Computed values

At the HSE06 at r²SCAN's lattice level, Si on Al's site in zinc-blende AlAs (space group F-43m) (charge +1, Td symmetry, atom: the defect's Si, with 4 As as neighbours) shows a single-atom (Einstein) wavenumber (stiffest axis, with all other atoms held, 64-site cell, one k-point) of 354 cm-1.
At the r²SCAN level, interstitial F next to interstitial H in CaF2 (space group Fm-3m) (charge 0, C3v symmetry, atom: the defect's F, with 1 H, 8 F and 3 Ca as neighbours) shows a single-atom (Einstein) wavenumber (stiffest axis, with all other atoms held) of 737 cm-1, a single-atom (Einstein) wavenumber (middle axis, with all other atoms held) of 307 cm-1 and a single-atom (Einstein) wavenumber (softest axis, with all other atoms held) of 305 cm-1.
According to r²SCAN, a complex of Si at a substitutional site and Bi at a substitutional site in diamond-cubic Ge (at the measured lattice, charge +1, C3v symmetry, atom: the defect's Si, with 3 Ge and 1 Bi as neighbours) has a single-atom (Einstein) wavenumber (stiffest axis, with all other atoms held) of 357 cm-1, a single-atom (Einstein) wavenumber (middle axis, with all other atoms held) of 357 cm-1 and a single-atom (Einstein) wavenumber (softest axis, with all other atoms held) of 324 cm-1.
At the RPBE at r²SCAN's lattice level, F on C's site in C (space group Fd-3m) (charge -1, C3v symmetry, atom: the defect's F, with 1 C as neighbours) shows a single-atom (Einstein) wavenumber (stiffest axis, with all other atoms held) of 779 cm-1.